DFT results

r²SCAN+U gives Na2Fe(CO3)(PO4) in #11 a nearest neighbours (C–O) of 1.24 Å, a nearest neighbours (P–O) of 1.53 Å, a nearest neighbours (Fe–O) of 1.99 Å and a nearest neighbours (Na–O) of 2.24 Å.
r2SCAN predicts that Sr2Ir3PdSn4 in #115 has a nearest neighbours (Ir–Sn) of 2.61 Å, a nearest neighbours (Pd–Sn) of 2.66 Å and a nearest neighbours (Sr–Ir) of 3.48 Å.
r²SCAN+rVV10 predicts that NbTe2 in #194 has a nearest neighbours (Nb–Te) of 2.81 Å.
r²SCAN+U gives PbMgCo2F8 in #10 a nearest neighbours (Mg–F) of 1.98 Å, a nearest neighbours (Co–F) of 2.00 Å and a nearest neighbours (Pb–F) of 2.37 Å.
r2SCAN gives AcTiTaO6 in C2 a nearest neighbours (Ti–O) of 1.89 Å, a nearest neighbours (Ta–O) of 1.93 Å and a nearest neighbours (Ac–O) of 2.52 Å.
r2SCAN gives BaSr2CaIn4 in R-3m a nearest neighbours (Ca–In) of 3.36 Å, a nearest neighbours (Sr–In) of 3.44 Å and a nearest neighbours (Ba–In) of 3.58 Å.
r2SCAN gives Mg2PtSi2 in #127 a nearest neighbours (Si–Si) of 2.35 Å, a nearest neighbours (Pt–Si) of 2.42 Å and a nearest neighbours (Mg–Si) of 2.74 Å.
r²SCAN+rVV10 predicts that PdThTe2 in #156 has a nearest neighbours (Pd–Te) of 2.81 Å and a nearest neighbours (Pd–Th) of 2.93 Å.
r²SCAN+rVV10 predicts that CsEr5S8 in C2/m has a nearest neighbours (Er–S) of 2.62 Å and a nearest neighbours (Cs–S) of 3.63 Å.
r2SCAN predicts that AgAu2Zn4 in P21/m has a nearest neighbours (Zn–Zn) of 2.45 Å, a nearest neighbours (Au–Zn) of 2.61 Å and a nearest neighbours (Ag–Zn) of 2.64 Å.
r2SCAN gives CoNi5Pt2 in #139 a nearest neighbours (Co–Ni) of 2.44 Å, a nearest neighbours (Ni–Ni) of 2.44 Å and a nearest neighbours (Ni–Pt) of 2.63 Å.
r²SCAN+rVV10 predicts that CsSnBrCl2 in #140 has a nearest neighbours (Sn–Cl) of 2.78 Å, a nearest neighbours (Sn–Br) of 2.93 Å and a nearest neighbours (Cs–Cl) of 3.59 Å.
r²SCAN+rVV10 predicts that RbEuSiS4 in #19 has a nearest neighbours (Si–S) of 2.10 Å, a nearest neighbours (Eu–S) of 2.84 Å and a nearest neighbours (Rb–S) of 3.30 Å.
r2SCAN predicts that MgZr2Al in #123 has a nearest neighbours (Mg–Zr) of 3.05 Å and a nearest neighbours (Zr–Al) of 3.05 Å.
r2SCAN predicts that Hf4Ni2SbAs in #6 has a nearest neighbours (Ni–As) of 2.43 Å, a nearest neighbours (Ni–Sb) of 2.52 Å and a nearest neighbours (Hf–Ni) of 2.58 Å.
r2SCAN predicts that Li3Rh2Ga3 in #160 has a nearest neighbours (Li–Ga) of 2.50 Å, a nearest neighbours (Rh–Ga) of 2.53 Å and a nearest neighbours (Li–Li) of 2.57 Å.
r²SCAN+rVV10 predicts that InSn5Te6 in C2/m has a nearest neighbours (Sn–Te) of 3.13 Å and a nearest neighbours (In–Te) of 3.14 Å.
r2SCAN predicts that CaPdSn2 in P21/m has a nearest neighbours (Pd–Sn) of 2.62 Å and a nearest neighbours (Ca–Pd) of 3.34 Å.
r²SCAN+U+rVV10 predicts that CrF3·9H2O in #146 has a nearest neighbours (O–H) of 0.99 Å, a nearest neighbours (H–F) of 1.53 Å and a nearest neighbours (Cr–O) of 1.97 Å.
r2SCAN gives Heusler LiRh2Si a nearest neighbours (Li–Rh) of 2.49 Å and a nearest neighbours (Rh–Si) of 2.49 Å.
r²SCAN+rVV10 gives CsNaPuBr6 in P-31c a nearest neighbours (Pu–Br) of 2.76 Å, a nearest neighbours (Na–Br) of 2.92 Å and a nearest neighbours (Cs–Br) of 3.56 Å.
r2SCAN gives BaCaSn in #129 a nearest neighbours (Ca–Sn) of 3.24 Å and a nearest neighbours (Ba–Sn) of 3.54 Å.
r2SCAN gives MgHfCu4 in #216 a nearest neighbours (Cu–Cu) of 2.46 Å, a nearest neighbours (Hf–Cu) of 2.89 Å and a nearest neighbours (Mg–Cu) of 2.89 Å.
r2SCAN predicts that Fe5Te4 in #12 has a nearest neighbours (Fe–Fe) of 2.42 Å and a nearest neighbours (Fe–Te) of 2.70 Å.
r²SCAN+U gives FeCrV2O8 in #12 a nearest neighbours (V–O) of 1.66 Å, a nearest neighbours (Cr–O) of 1.91 Å and a nearest neighbours (Fe–O) of 1.91 Å.
r²SCAN+rVV10 predicts that K2LiEuCl6 in #225 has a nearest neighbours (Li–Cl) of 2.49 Å, a nearest neighbours (Eu–Cl) of 2.65 Å and a nearest neighbours (K–Cl) of 3.63 Å.
r²SCAN+rVV10 predicts that Y4GeSe2 in #63 has a nearest neighbours (Y–Se) of 2.77 Å and a nearest neighbours (Y–Ge) of 2.86 Å.
r2SCAN gives Sc4CoCu2Ga in #166 a nearest neighbours (Sc–Co) of 2.70 Å, a nearest neighbours (Sc–Cu) of 2.74 Å and a nearest neighbours (Sc–Ga) of 2.85 Å.
r2SCAN gives TaFeNiRh in Pmmm a nearest neighbours (Ni–Rh) of 2.65 Å and a nearest neighbours (Ta–Fe) of 2.65 Å.
r2SCAN gives Pr2Co15Al2 in #166 a nearest neighbours (Co–Co) of 2.36 Å, a nearest neighbours (Co–Al) of 2.55 Å and a nearest neighbours (Pr–Co) of 2.93 Å.
r2SCAN gives CrFePd4 in #123 a nearest neighbours (Fe–Pd) of 2.63 Å and a nearest neighbours (Cr–Pd) of 2.68 Å.
r²SCAN+rVV10 predicts that cubic CsSnI3 has a nearest neighbours (Sn–I) of 3.08 Å and a nearest neighbours (Cs–I) of 4.35 Å.